Computed values

formula & functional & remark & result \\
\hline
a-TaAlWZrO$_{x}$ (Ta:Al:W:Zr = 63:25:7:5) & r2SCAN+rVV10 & a learned potential made the glass & mass density ρ$_{m}$ 6.680 g cm⁻³; E 90.8 GPa; mean cation coordination number 5.44; mean bond length 1.936 Å; E$_{form}$ -3.01 eV/atom \\
a-AlLaSiO$_{x}$ (Al:La:Si = 77:18:5) & r2SCAN & a learned potential made the glass & static dielectric constant 10.7 \\